CF2 on θ-TaN(0001) with a full NH layer in place of the next N layer, coverage 1.12 per nm², reacted: CHF2 (with H from the surface, on N) by r2SCAN+rVV10 (remark: not checked against measurements; an idealized termination; other products may be lower) → energy change on reactive adsorption of the gas-phase molecule (negative if exothermic) -3.35 eV
pristine α-Al2O3(0001), C atom (in C2H6N; bonded to 3 H and N; one of 2 alike) of the adsorbed product of the step SiMe3(NMe2) → SiMe3* + NMe2*, adsorbed at an areal density of 0.73/nm² by r2SCAN+rVV10 (remark: the product may have lower forms) → shortest C–H bond 1.09 Å, max. C-H bond distance 1.11 Å, r(C-N) 1.45 Å, Δz above the uppermost heavy atom of the adsorbate-free surface 3.0 Å
O vacancy occupied by two H in amorphous In-Zn oxide with In:Zn = 1:1, mean of the values at the individual sites by HISS + transition-state theory with r2SCAN prefactors (remark: a learned potential made the glass; not checked against measurements) → base-10 logarithm of the transition-state-theory rate (per second) of the lowest-barrier H hop between metal neighbors, q = 0, 100 °C 3.9, base-10 logarithm of the transition-state-theory rate (per second) of the lowest-barrier H hop between metal neighbors, q = 0, 250 °C 6.6, base-10 logarithm of the transition-state-theory rate (per second) of the lowest-barrier H hop between metal neighbors, q = 0, 400 °C 8.1
gaseous GeMe2(vinyl), name: dimethyl(vinyl)germanium by ωB97M-V//ωB97X-D3(BJ) (remark: not checked against measurements) → VIE 7.08 eV, AIE 6.17 eV, electron affinity at the fixed neutral geometry 0.65 eV, adiabatic electron affinity E_ea 1.35 eV, anion VDE 1.86 eV
bare Ru(0001), surface Ru atom (bonded to 9 Ru, and to 2 C of the adsorbate; level with the adsorbate-free surface's top heavy atom; one of 2 alike) beside the adsorbed product of the step Ru(EtCp)2 → C14H17Ru* + H* (Ru(EtCp)2 dissociates at a C-H bond of an ethyl's CH3), coverage 0.99 per nm² by PBEsol ΔSCF on r2SCAN+rVV10 geometries (remark: its lab check passed, but had no case like this; the product may have lower forms) → Ru 3d5/2 XPS peak position on a Fermi-referenced binding-energy scale calibrated with one measured line 279.71 eV, Ru 3d5/2 relative binding energy (substrate line set to zero) -0.28 eV
Mo interstitial in a-AlN, charge +4, Fermi level at the gap centre, ⟨lowest-energy site⟩ averaged over the simulation cells by r2SCAN (remark: not checked against measurements; a learned potential made the glass) → incorporation energy with respect to bulk Mo 5.69 eV, dissolution energy with respect to a free Mo atom 0.07 eV
gas-phase ion-pair formation e⁻ + Al(MeCp)Me → Al(MeCp)⁺ + CH3⁻ + e⁻ by ωB97M-V//ωB97X-D3(BJ) (remark: not checked against measurements) → thermodynamic threshold energy at 0 K 8.46 eV
diamond cubic Si in Fd-3m, complex of a substitutional As dopant and a substitutional C dopant (As_Si–C_Si), net magnetization 1 μB (q = 0), 0 μB (q = -1) by HISS (remark: the pair isn't bound at some charges; this method missed its lab check) → (0/-1) charge transition level above the VBM 1.19 eV, (0/-1) charge transition level below the CBM 0.23 eV
gaseous RuH(CH3)(chd)(CO)2, chd: 1,3-cyclohexadiene by ωB97X-D3(BJ) (remark: a species has a lower, rearranged form) → μ 3.35 D
Ge–H bond cleavage in the germanium cluster model Ge(GeH3)3-H by OH⁻ in aqueous solution, extra explicit H2O: 3, etchant: 1 mol/L, pathway: direct, no adduct by PBE0-D3(BJ)/SMD//B3LYP-D4 (remark: this method missed its lab check) → ΔG(separated reactants → reactant complex) at 25 °C 29.4 kJ/mol, Gibbs free energy of the intermediate (bond cleaved, new group on the central atom) relative to the separated reactants at 25 °C 115.1 kJ/mol, ΔG of TS2 vs. separated reactants (H transfer, 25 °C) 119.3 kJ/mol, product-complex free energy at 25 °C, referenced to the free reactants 25.3 kJ/mol
gas-phase W(PF3)2⁺ production via e⁻ + W(PF3)3 → W(PF3)2⁺ + PF3 + 2e⁻ by PBE0-D3(BJ)//ωB97X-D3(BJ) (remark: not checked against measurements; a ground state's spin is unsure) → thermodynamic threshold energy at 0 K 10.06 eV
a-SiO2 with a surface fluorine concentration of 4.1 at./nm², etch step (*O)SiF3 + HF(g) + NH3(g) → *OH + NH3(g) + SiF4(g) (HF breaking the last Si-O back bond, with NH3 as the proton's relay; once the site has reacted with 1 HF), Si site, reactant r(Si-F) = 1.56, 1.57, 1.57 Å and r(Si-O) = 1.61 Å, rupture of the 1.61 Å bond, A_cell = 1.45 nm² by r2SCAN+rVV10 (remark: one patch of a glass that a learned potential made; one site of one small amorphous model; the surface is metastable, as it has a lower form) → ZPE(separated products) − ZPE(separated reactants) 0.06 eV
an isolated pair of neutral He and Ru atoms, lowest electronic state found, the interaction energy over the bare nuclei's repulsion by scalar-relativistic r2SCAN (remark: not checked against measurements) → φ(r = 1.3 Å) 0.00374, φ(r = 1.4 Å) 0.00265, φ(r = 1.5 Å) 0.00202, φ(r = 1.6 Å) 0.00171, φ(r = 1.8 Å) 0.00111, φ(r = 2 Å) 0.000715
4H-SiC, Pd at the Si position (Pd_Si), Si_h site, net magnetic moment 1 μB when the charge is +1 and 2 μB when it is 0 by DD-r2SCAN (remark: such values missed their lab check) → vertical transition energy for radiative electron capture, initial charge state +1 2.15 eV, E_abs for electron photoemission to the conduction band from q = 0 (vertical) 2.72 eV, vertical emission energy for radiative hole capture at charge state 0 0.79 eV, vertical hole photoionization energy of the defect in charge state +1 1.35 eV
AlI4(a) → AlI3(a) + I(a) on the Al-terminated (110) face of Al3Ta by harmonic transition-state theory on r2SCAN+rVV10//rev-vdW-DF2 (remark: the same calculation in rev-vdW-DF2 missed its lab check on barriers; a bond is so stretched that an adsorbate may be little more than its pieces) → log10 of the forward rate constant in s⁻¹ at 200 °C 11.7, log10 of the forward rate constant in s⁻¹ at 300 °C 11.8, log10 of the forward rate constant in s⁻¹ at 400 °C 11.9
reaction SiCl* + H* → HCl* + Si* on Si-terminated TaSi2(10-12) by r2SCAN+rVV10//rev-vdW-DF2 (remark: not checked against measurements) → energy of reaction with all species adsorbed separately 1.56 eV
romarchite (SnO), In at the Sn position (In_Sn), charge -1, atom: Sn with 4 O at 2.18 to 2.26 Å, 3.6 Å from the defect by HSE06 ΔSCF on r2SCAN geometries (remark: such values missed their lab check, which had only other elements) → Sn 3d core-level shift relative to the perfect crystal -0.26 eV
orthorhombic NbRhP in Pnma, crystal structure from r2SCAN, cell edges b, a, c in order of increasing length by HSE06 → ρλ along the a axis at constant λ 19.3 ×10⁻¹⁶ Ω m², ρ₀λ product along b (constant mean free path approximation) 14.3 ×10⁻¹⁶ Ω m², ρ₀λ product along c (constant mean free path approximation) 20.1 ×10⁻¹⁶ Ω m², ρλ (constant λ, from direction-averaged σ) 17.5 ×10⁻¹⁶ Ω m²
polar orthorhombic (Pca21) ZrO2 with Y on 12.5% of the cation sites and F on 6.25% of the anion sites, stress-free, one quasi-random Zr28Y4O60F4 cell by HSE06 on r2SCAN+rVV10 geometries (remark: not checked against measurements) → calculated E_g (counting any defect levels) 5.52 eV
amorphous InGaZnO4, In atom (neighbours O at 2.11, 2.15, 2.17, 2.17, 2.21 and 2.34 Å; nearest metal Zn at 3.06 Å; 5.49 Å from the defect) at an O vacancy holding one H (charge 0; as H on metal; the missing O was bonded to 1 In and 3 Zn; nearest metals In at 1.6 Å, Zn at 2.2 Å, Zn at 2.3 Å, Zn at 3.0 Å and In at 3.2 Å) by LAK on r2SCAN geometries (remark: not checked against measurements; a learned potential made the glass; it may ionize in a larger cell; the isotropic part lacks core polarization; this form is never the stable one in HSE06) → isotropic ¹¹⁵In HFCC 175 MHz, ¹¹⁵In hyperfine interaction along the principal axis of weakest coupling 171 MHz, principal ¹¹⁵In hyperfine coupling constant of intermediate magnitude 171 MHz, largest-magnitude principal value of the ¹¹⁵In hyperfine tensor 184 MHz
amorphous 1:3:2 indium-gallium-zinc oxide, O atom (bonded to 1 In, 1 Ga and 2 Zn; 3.39 Å from the defect) at an O vacancy holding one H (charge +1; as H on metal; the missing O was bonded to 2 Ga and 1 Zn; nearest metals Ga at 1.9 Å, Zn at 1.9 Å, Ga at 2.4 Å, Ga at 3.7 Å and Zn at 3.9 Å) by LAK on r2SCAN geometries (remark: such values missed their lab check; a learned potential made the glass) → nuclear quadrupole coupling constant C_Q of ¹⁷O -1.53 MHz
hydrogenated amorphous silicon-carbon alloy (a-SiC:H) with 42 at.% H (model composition Si40C44H60), one H2 molecule, at the minimum-energy site of one simulation cell, centre 2.3 Å from the closest atom of the guest-free glass, closest contact H···H = 2.07 Å by rev-vdW-DF2 on r2SCAN+rVV10 geometries (remark: not checked against measurements; the glass is a bond-switching model) → energy of solution from the gas phase (negative if energetically favourable) -0.11 eV
rutile TiO2 codoped with 1 Ga_Ti and 1 P_Ti per 8 f.u., space group P1, lowest-energy configuration sampled, fully relaxed at zero pressure, a ≤ b in the parent rutile frame by PBEsol (remark: the same calculation in PBEsol on the r2SCAN+rVV10 structure missed its lab check; functionals give different space groups) → aa component of the electronic dielectric tensor 6.09, b-axis optical permittivity 6.08, cc component of the high-frequency dielectric tensor ε_∞ 7.44
aqueous [Al(H3SiO4)(OH)(H2O)4]⁺, octahedral, singlet, ligand bound by 1 O, protonated at O ×3; ligand, in any protonation state: silicate by ωB97M-V/SMD//B3LYP-D4 with 12 explicit outer waters → summed IAO partial charge of the outer waters 0.29 e